Computed values

YbMgSc2O5 (space group No. 63)
functional: PBE
formation energy per atom: -3.18 eV atom⁻¹

KBa2Nb3O10 (space group No. 107)
functional: r²SCAN
computed energy gap: 1.13 eV